First-principles data

orthorhombic CrScSrO4 (Pnma, No. 62) | DFT (r2SCAN) | net spin moment: 0.0 μ_B/atom
hexagonal TiO2 (P6_222, No. 180) | DFT (PBEsol) (remark: without LO-TO splitting) | maximum zone-center phonon frequency (no LO-TO splitting): 975 cm^-1; vs observed: TiO2 (rutile, P42/mnm): highest zone-centre phonon = 826 cm⁻¹ (single crystal, B2g mode)
rhombohedral Ti8C5 (R-3m, No. 166), +1.5% biaxial strain in the (0001) plane | DFT (PBE) | calculated band gap: 0.0 eV
Re2MoO9 (P4/mmm) | DFT (r2SCAN) | density of states within about 0.4 eV of the Fermi energy: 0.164 states/eV per atom